First-principles data

In7P2As3Sb2 in R3m, #160 (+1% [0001] uniaxial strain) was studied in r2SCAN, where its lattice parameter along the a axis equals 4.358 angstrom, its lattice parameter c equals 75.86 angstrom, its crystal density equals 5.327 g/cm3, its ⟨dNN⟩ equals 2.644 angstrom, its shortest center-to-vertex distance in the Sb coordination polyhedron equals 2.759 angstrom and its first-shell Sb bond distance (max.) equals 2.849 angstrom.
Within PBEsol, LaIr2Ga2 in I4/mmm, #139 is found to have a bulk elastic modulus of 135 GPa.
Bi2PS in R-3m, #166 (at the lattice parameters of Bi2AsS) was studied in r2SCAN, where its ⟨dNN⟩ equals 2.955 angstrom and its avg. NN distance at the P site (6 neighbors) equals 2.930 angstrom.
Within PET-OMat-S (machine-learned potential), SrVF6 in Fm-3m is found to have a bulk elastic modulus of 49 GPa.
D022 niobium trialuminide (+1% (110) biaxial strain) was studied in revTPSS, where its V/N equals 16 Å³/atom.
RbAu2PSe4 in I222, #23 (+0.75% (001) biaxial strain) was studied in rev-vdW-DF2, where its hole effective mass (harmonic mean over directions) equals 0.744 m₀.
Within SG4, Pt5CuSi in P4/mmm, #123 is found to have a softest optical mode frequency at q = 0 (negative if unstable) of 61.69 cm⁻¹.
MgScHf in I4mm, #107 was studied in HSEsol, where its computed band gap Eg equals 0.0 eV.
Within r2SCAN-L, Ge2H6Zn in P21/c, #14 is found to have a computed band gap Eg of 2.7 eV.
Within MACE-MPA-0 (machine-learned potential), K2AuCuSe2 in C2/m (-1.5% biaxial strain in the (010) plane) is found to have a V/N of 32 Å³/atom.
Within r2SCAN+SOC, Mn2RhSe4 in C2/m, #12 (two-up, one-down spin sequence) is found to have a total magnetic moment per atom of 0.3 μ_B/atom.
CrSCl (chromium thiochloride) in Pmmn, #59 (-0.5% (001) biaxial strain) was studied in rev-vdW-DF2, where its half-trace of the in-plane stress tensor (compression negative) equals -0.754 GPa.